Computed values

HSE06 run on Ag3V4O12 (space group P2/c) finished: calculated smallest direct gap = 1.37 eV